Calculated properties

Compound, Symmetry, Method, Direct absorption edge (α = 1 μm⁻¹) [eV], Computed absorption onset energy minus bandgap [eV], Direct absorption edge (α = 10 μm⁻¹) [eV], Direct absorption coefficient at 589 nm [per μm], "Ideal solar cell efficiency η (thickness L = 0.5 μm, direct absorption) [%]"
AlN2H6I3, C2/m, r²SCAN shifted to the HSE06 gap with spin–orbit coupling, 3.54, 0.38, 4.82, 0.00, 1.1